Simulation summary

| compound | space group | system | experimental value | functional | remark | mean electron effective mass [electron masses] |
|---|---|---|---|---|---|---|
| monoclinic ordered Hf0.25Zr0.75O2 | Cm, monoclinic | - | - | PBE+U | - | 2.43 |
| Sr2LaRuO6 | R-3 | -3% biaxial strain in the (11-20) plane | - | vdW-DF | doubtful: the gap is so narrow that the bands may be inverted | 0.80 |
| rhombohedral Na4MnSiF12 | R-3m, rhombohedral | - | - | DFT (LDA) | doubtful | 7.52 |
| monoclinic Li2PbO2 | C2/c, monoclinic | - | - | revPBE | - | 0.65 |
| Zn2Te3O8 | C2/c | +3% biaxial strain in the (001) plane, other dimensions held | - | DFT-PBEsol | - | 1.05 |
| rhombohedral InGaO3 | R32, rhombohedral | -1% (0001) biaxial strain | - | DFT-PBEsol | - | 0.18 |
| MgZnO2 | R-3m | +1% biaxial strain in the (0001) plane | - | WC | - | 0.25 |
| tetragonal K3SbNb2O9 | P4/mmm, tetragonal | - | - | DFT (LDA) | - | 0.29 |
| CsLaZr2O6 | Amm2 | - | - | DFT-r2SCAN | doubtful | 0.69 |
| demicheleite-(I) (bismuth sulfoiodide) | - | ε_[100] = -3%, uniaxial | - | DFT (LDA) | - | 0.26 |
| BaSrHf2O6 | P4/mmm | -2% biaxial strain in the (001) plane | - | DFT-PBE | - | 0.47 |
| ordered MoS1.5Se0.5 | - | free-standing 2D crystal, ε = +1.5% along the shortest lattice translation, zero transverse strain | - | GFN1-xTB (tight binding) | - | 0.54 |
| TiSi3O8 | P3m1 | - | - | DFT (LDA) | doubtful | 4.40 |
| orthorhombic WO3 (tungsten trioxide) | Cmcm, orthorhombic | - | WO3 (P21/c): electron mass 0.9 m_e (298 K, approximate value) | vdW-DF-cx | - | 0.34 |
| trigonal ordered Mg0.25Zn0.75O | P3m1, trigonal | -1.5% (10-10) biaxial strain | - | DFT-PBEsol | - | 0.21 |
| LuScSi2O7 | C2 | - | - | mBJ | - | 5.39 |
| Ba3In2O3Se3 | Imm2 | - | - | DFT-PBEsol | - | 0.33 |
| orthorhombic Li3BiO4 | Pmn21, orthorhombic | - | - | DFT (LDA) | - | 0.47 |
| rhombohedral Pb5SSe2Te2 | R3m, rhombohedral | - | - | DFT-PBE | doubtful | 0.13 |
| tetragonal BaPt2Te3 | P41212, tetragonal | - | - | DFT-PBE | - | 0.89 |
| monoclinic AlB5N3P3 | Cm, monoclinic | -0.8% (001) biaxial strain | - | GFN1-xTB (tight binding) | doubtful | 1.62 |
| tetragonal LiAlBr4 (lithium tetrabromoaluminate) | P-4m2, tetragonal | - | - | r²SCAN+rVV10 | - | 0.30 |
| SiP (silicon phosphide) | - | free-standing 2D crystal, strained -1% along both in-plane axes | - | DFT-PBEsol | doubtful: the result may have an error that comes from the set-up or the analysis | 0.35 |
| Ga3AlP4 | Cm | +3% biaxial strain in the (001) plane, other dimensions held | - | DFT-PBE | - | 0.12 |